Computed values

| Crystal | Symmetry | Method | Result |
|---|---|---|---|
| Fe2Rh3Pd3 | Pmmm | r²SCAN | average Bader charge of Fe 0.80 e; average Bader charge of Rh -0.24 e; average Bader charge of Pd -0.29 e |
| La5In2Sn2 | Cmce | r²SCAN | average Bader charge of La 1.28 e; average Bader charge of In -1.58 e; average Bader charge of Sn -1.62 e |
| YbPd2Ge2 | I4/mmm | r²SCAN | average Bader charge of Yb 1.51 e; average Bader charge of Pd -0.59 e; average Bader charge of Ge -0.17 e |
| Cs3Pu(PO4)2 | C2/m | r²SCAN+U | average Bader charge of Cs 0.87 e; average Bader charge of Pu 2.26 e; average Bader charge of P 3.85 e; average Bader charge of O -1.57 e |
| Sr4Al6O12(SO4) | I-43m | r²SCAN | average Bader charge of Sr 1.68 e; average Bader charge of Al 2.57 e; average Bader charge of S 3.99 e; average Bader charge of O -1.63 e |
| WPdPt6 | P4/mmm | r²SCAN | average Bader charge of W 1.49 e; average Bader charge of Pd 0.08 e; average Bader charge of Pt -0.26 e |
| Tl2GaPuBr6 | P2_1/c | r²SCAN+U | average Bader charge of Tl 0.72 e; average Bader charge of Ga 0.70 e; average Bader charge of Pu 1.93 e; average Bader charge of Br -0.68 e |
| post-perovskite Fe2O3 | - | r²SCAN+U | average Bader charge of Fe 1.89 e; average Bader charge of O -1.26 e |